Q: What does r2SCAN+rVV10 give for orthorhombic CuDyBaTe₃ [Cmcm, orthorhombic]?
A: The per-atom electron population of the occupied Ba(5p) states is 6.0, the centre of gravity of the occupied Ba 5p states with respect to the top of the valence band is -13.72 eV, the per-atom electron population of the occupied Dy(5d) states is 2.0, the per-atom electron population of the occupied Cu(3d) states is 9.8, the centre of gravity of the occupied Cu 3d states with respect to the top of the valence band is -2.21 eV and the per-atom electron population of the occupied Te(5s) states is 1.8.

Task: estimate the DFT (r2SCAN) result for monoclinic Tb(CH₃ON)₂(HCO₂)₃ [C2, monoclinic].
Answer: per-atom electron population of the occupied C(2p) states 2.0, centre of gravity of the occupied C 2p states with respect to the top of the valence band -5.58 eV, per-atom electron population of the occupied O(2p) states 4.7 and centre of gravity of the occupied O 2p states with respect to the top of the valence band -2.71 eV

Task: estimate the DFT (r2SCAN) result for orthorhombic VScAs [Pnma, orthorhombic].
Answer: per-atom electron population of the occupied As(4p) states 3.9 and barycentre of the filled part of the As 4p band referenced to the Fermi energy -4.09 eV

Task: estimate the r2SCAN+rVV10 result for triclinic C₈H₁₂Cl₂N₄Zn [P1̄, triclinic].
Answer: per-atom electron population of the occupied Zn(3d) states 10, centre of gravity of the occupied Zn 3d states with respect to the top of the valence band -4.55 eV, per-atom electron population of the occupied C(2p) states 2.8, centre of gravity of the occupied C 2p states with respect to the top of the valence band -5.33 eV, per-atom electron population of the occupied N(2p) states 3.7 and centre of gravity of the occupied N 2p states with respect to the top of the valence band -4.40 eV

Q: What does DFT (r2SCAN) give for tetragonal Sn₂ZnY [P4/mmm, tetragonal]?
A: The per-atom electron population of the occupied Y(4d) states is 2.5, the barycentre of the filled part of the Y 4d band referenced to the Fermi energy is -2.72 eV, the per-atom electron population of the occupied Zn(3d) states is 10, the barycentre of the filled part of the Zn 3d band referenced to the Fermi energy is -7.56 eV, the per-atom electron population of the occupied Sn(5s) states is 1.5 and the barycentre of the filled part of the Sn 5s band referenced to the Fermi energy is -7.48 eV.

Task: estimate the DFT (r2SCAN) result for tetragonal ZnRh₄Zr₅ [P4/mmm, tetragonal].
Answer: per-atom electron population of the occupied Zr(4d) states 3.0, barycentre of the filled part of the Zr 4d band referenced to the Fermi energy -2.76 eV, per-atom electron population of the occupied Rh(4d) states 8.3, barycentre of the filled part of the Rh 4d band referenced to the Fermi energy -3.24 eV, per-atom electron population of the occupied Zn(3d) states 9.9 and barycentre of the filled part of the Zn 3d band referenced to the Fermi energy -7.52 eV

Task: estimate the DFT (r2SCAN) result for BaSrCeZrO6 [P-1].
Answer: per-atom electron population of the occupied Ba(5p) states 5.9, centre of gravity of the occupied Ba 5p states with respect to the top of the valence band -10.31 eV, per-atom electron population of the occupied Ce(5d) states 1.5, centre of gravity of the occupied Ce 5d states with respect to the top of the valence band -2.23 eV, per-atom electron population of the occupied Ce(4f) states 0.9 and centre of gravity of the occupied Ce 4f states with respect to the top of the valence band -0.91 eV

Task: estimate the DFT (r2SCAN) result for orthorhombic diiron carbide [Pnnm, orthorhombic].
Answer: per-atom electron population of the occupied Fe(3d) states 6.6, barycentre of the filled part of the Fe 3d band referenced to the Fermi energy -3.10 eV, per-atom electron population of the occupied C(2p) states 3.4 and barycentre of the filled part of the C 2p band referenced to the Fermi energy -6.03 eV

Task: estimate the DFT (r2SCAN) result for tetragonal RhRuCaGe₂ [I4̄m2, tetragonal].
Answer: per-atom electron population of the occupied Ru(4d) states 7.6, barycentre of the filled part of the Ru 4d band referenced to the Fermi energy -2.24 eV, per-atom electron population of the occupied Rh(4d) states 8.5, barycentre of the filled part of the Rh 4d band referenced to the Fermi energy -2.78 eV, per-atom electron population of the occupied Ge(4s) states 1.4 and barycentre of the filled part of the Ge 4s band referenced to the Fermi energy -9.18 eV

Task: estimate the DFT (r2SCAN) result for orthorhombic AuSb₂Se [Pmmm, orthorhombic].
Answer: per-atom electron population of the occupied Au(5d) states 9.6, barycentre of the filled part of the Au 5d band referenced to the Fermi energy -4.81 eV, per-atom electron population of the occupied Sb(5s) states 1.9, barycentre of the filled part of the Sb 5s band referenced to the Fermi energy -9.21 eV, per-atom electron population of the occupied Sb(5p) states 3.1 and barycentre of the filled part of the Sb 5p band referenced to the Fermi energy -3.66 eV

Task: estimate the DFT (r2SCAN) result for orthorhombic Zn₂CuCa₃ [Pnma, orthorhombic].
Answer: per-atom electron population of the occupied Cu(3d) states 9.9, barycentre of the filled part of the Cu 3d band referenced to the Fermi energy -3.16 eV, per-atom electron population of the occupied Zn(3d) states 10 and barycentre of the filled part of the Zn 3d band referenced to the Fermi energy -7.35 eV

Q: What does DFT (r2SCAN) give for Sc2GaSn [P21/m]?
A: The per-atom electron population of the occupied Sc(3d) states is 1.8, the barycentre of the filled part of the Sc 3d band referenced to the Fermi energy is -1.45 eV, the per-atom electron population of the occupied Ga(4s) states is 1.2, the barycentre of the filled part of the Ga 4s band referenced to the Fermi energy is -6.35 eV, the per-atom electron population of the occupied Ga(4p) states is 2.6 and the barycentre of the filled part of the Ga 4p band referenced to the Fermi energy is -2.32 eV.

Q: What does DFT (r2SCAN) give for tetragonal AlAu₆Sr [P4/mmm, tetragonal]?
A: The per-atom electron population of the occupied Au(5d) states is 9.7, the barycentre of the filled part of the Au 5d band referenced to the Fermi energy is -4.61 eV, the per-atom electron population of the occupied Al(3p) states is 2.5 and the barycentre of the filled part of the Al 3p band referenced to the Fermi energy is -4.32 eV.

Q: What does DFT (r2SCAN) give for triclinic V₂Bi₄O₁₁ [P1, triclinic]?
A: The per-atom electron population of the occupied Bi(6s) states is 1.8, the centre of gravity of the occupied Bi 6s states with respect to the top of the valence band is -8.08 eV, the per-atom electron population of the occupied Bi(6p) states is 1.3, the centre of gravity of the occupied Bi 6p states with respect to the top of the valence band is -3.60 eV, the per-atom electron population of the occupied V(3d) states is 2.9 and the centre of gravity of the occupied V 3d states with respect to the top of the valence band is -3.68 eV.

Q: What does DFT (r2SCAN) give for tetragonal Ga₃In₄Sr [P4/mmm, tetragonal]?
A: The per-atom electron population of the occupied In(5s) states is 1.1, the barycentre of the filled part of the In 5s band referenced to the Fermi energy is -5.57 eV, the per-atom electron population of the occupied In(5p) states is 1.9, the barycentre of the filled part of the In 5p band referenced to the Fermi energy is -3.72 eV, the per-atom electron population of the occupied Ga(4s) states is 1.1 and the barycentre of the filled part of the Ga 4s band referenced to the Fermi energy is -6.77 eV.

Task: estimate the r2SCAN+U result for monoclinic ferrous pyrophosphate [P2₁/c, monoclinic].
Answer: per-atom electron population of the occupied Fe(3d) states 6.2, centre of gravity of the occupied Fe 3d states with respect to the top of the valence band -3.34 eV, per-atom electron population of the occupied P(3p) states 1.0, centre of gravity of the occupied P 3p states with respect to the top of the valence band -6.96 eV, per-atom electron population of the occupied O(2p) states 4.9 and centre of gravity of the occupied O 2p states with respect to the top of the valence band -4.79 eV

Task: estimate the DFT (r2SCAN) result for RbAcMo2O8 [P4/nnc].
Answer: per-atom electron population of the occupied Mo(4d) states 3.4, centre of gravity of the occupied Mo 4d states with respect to the top of the valence band -3.46 eV, per-atom electron population of the occupied O(2p) states 4.8 and centre of gravity of the occupied O 2p states with respect to the top of the valence band -1.77 eV

Q: What does r2SCAN+rVV10 give for AuSb3Se3 [P21/m]?
A: The per-atom electron population of the occupied Se(4p) states is 4.4 and the barycentre of the filled part of the Se 4p band referenced to the Fermi energy is -2.90 eV.

Task: estimate the r2SCAN+rVV10 result for Sr8BiSb3I4 [R-3m].
Answer: per-atom electron population of the occupied Sb(5p) states 5.0, centre of gravity of the occupied Sb 5p states with respect to the top of the valence band -0.81 eV, per-atom electron population of the occupied I(5p) states 5.7 and centre of gravity of the occupied I 5p states with respect to the top of the valence band -4.08 eV

Task: estimate the r2SCAN+U result for monoclinic Sn₃Fe₅Ca₃O₁₆ [Pm, monoclinic].
Answer: per-atom electron population of the occupied O(2p) states 5.2 and barycentre of the filled part of the O 2p band referenced to the Fermi energy -4.41 eV

Task: estimate the DFT (r2SCAN) result for tetragonal Co₂La₃Si₂N₃ [I4/mmm, tetragonal].
Answer: per-atom electron population of the occupied La(5d) states 1.6, barycentre of the filled part of the La 5d band referenced to the Fermi energy -2.78 eV, per-atom electron population of the occupied La(4f) states 0.2, barycentre of the filled part of the La 4f band referenced to the Fermi energy -2.23 eV, per-atom electron population of the occupied Co(3d) states 8.0 and barycentre of the filled part of the Co 3d band referenced to the Fermi energy -1.85 eV

Task: estimate the DFT (r2SCAN) result for orthorhombic bismuth indate [Pnma, orthorhombic].
Answer: per-atom electron population of the occupied In(5p) states 0.7, centre of gravity of the occupied In 5p states with respect to the top of the valence band -3.79 eV, per-atom electron population of the occupied O(2p) states 5.0 and centre of gravity of the occupied O 2p states with respect to the top of the valence band -2.56 eV

Task: estimate the DFT (r2SCAN) result for Ti8Sn4ON3 [P-3m1].
Answer: per-atom electron population of the occupied O(2p) states 4.9, barycentre of the filled part of the O 2p band referenced to the Fermi energy -7.84 eV, per-atom electron population of the occupied N(2p) states 4.1 and barycentre of the filled part of the N 2p band referenced to the Fermi energy -5.64 eV

Q: What does r2SCAN+U give for Eu2CuO4 [I4/mmm]?
A: The per-atom electron population of the occupied O(2p) states is 4.9 and the centre of gravity of the occupied O 2p states with respect to the top of the valence band is -2.52 eV.

Task: estimate the DFT (r2SCAN) result for orthorhombic AuSrBaGe₂Si [Fmmm, orthorhombic].
Answer: per-atom electron population of the occupied Ba(5p) states 6.0, barycentre of the filled part of the Ba 5p band referenced to the Fermi energy -13.58 eV, per-atom electron population of the occupied Au(5d) states 9.7, barycentre of the filled part of the Au 5d band referenced to the Fermi energy -5.15 eV, per-atom electron population of the occupied Ge(4s) states 1.5 and barycentre of the filled part of the Ge 4s band referenced to the Fermi energy -8.71 eV

Q: What does DFT (r2SCAN) give for hexagonal PtMg₃Y₃Si₂ [P6̄2m, hexagonal]?
A: The per-atom electron population of the occupied Y(4d) states is 2.2, the barycentre of the filled part of the Y 4d band referenced to the Fermi energy is -2.06 eV, the per-atom electron population of the occupied Pt(5d) states is 9.2, the barycentre of the filled part of the Pt 5d band referenced to the Fermi energy is -3.29 eV, the per-atom electron population of the occupied Si(3p) states is 3.6 and the barycentre of the filled part of the Si 3p band referenced to the Fermi energy is -2.20 eV.

Task: estimate the DFT (r2SCAN) result for cubic InAu₄La [F4̄3m, cubic].
Answer: per-atom electron population of the occupied La(5d) states 2.2, barycentre of the filled part of the La 5d band referenced to the Fermi energy -3.46 eV, per-atom electron population of the occupied La(4f) states 0.2, barycentre of the filled part of the La 4f band referenced to the Fermi energy -2.35 eV, per-atom electron population of the occupied Au(5d) states 9.7 and barycentre of the filled part of the Au 5d band referenced to the Fermi energy -4.78 eV

Task: estimate the DFT (r2SCAN) result for rhombohedral InCuO₃ [R3m, rhombohedral].
Answer: per-atom electron population of the occupied Cu(3d) states 9.0, barycentre of the filled part of the Cu 3d band referenced to the Fermi energy -3.52 eV, per-atom electron population of the occupied In(5s) states 0.5, barycentre of the filled part of the In 5s band referenced to the Fermi energy -6.24 eV, per-atom electron population of the occupied In(5p) states 0.7 and barycentre of the filled part of the In 5p band referenced to the Fermi energy -4.53 eV

Task: estimate the DFT (r2SCAN) result for orthorhombic Ag₂Ni₂La₃Si₄ [Immm, orthorhombic].
Answer: per-atom electron population of the occupied Ag(4d) states 9.7, barycentre of the filled part of the Ag 4d band referenced to the Fermi energy -5.61 eV, per-atom electron population of the occupied Si(3p) states 3.1 and barycentre of the filled part of the Si 3p band referenced to the Fermi energy -2.77 eV

Q: What does DFT (r2SCAN) give for monoclinic ZnSc₆P₂Se₃ [C2/m, monoclinic]?
A: The per-atom electron population of the occupied Sc(3d) states is 1.9, the barycentre of the filled part of the Sc 3d band referenced to the Fermi energy is -2.68 eV, the per-atom electron population of the occupied Zn(3d) states is 9.9, the barycentre of the filled part of the Zn 3d band referenced to the Fermi energy is -7.28 eV, the per-atom electron population of the occupied P(3p) states is 4.1 and the barycentre of the filled part of the P 3p band referenced to the Fermi energy is -3.37 eV.

Q: What does DFT (r2SCAN) give for cubic Rh₇Tb₄Sb₆ [Im3̄m, cubic]?
A: The per-atom electron population of the occupied Sb(5p) states is 3.4 and the barycentre of the filled part of the Sb 5p band referenced to the Fermi energy is -4.15 eV.

Task: estimate the DFT (r2SCAN) result for rhombohedral Cr₇Mo [R3̄m, rhombohedral].
Answer: per-atom electron population of the occupied Mo(4d) states 5.3, barycentre of the filled part of the Mo 4d band referenced to the Fermi energy -2.89 eV, per-atom electron population of the occupied Cr(3d) states 5.0 and barycentre of the filled part of the Cr 3d band referenced to the Fermi energy -2.55 eV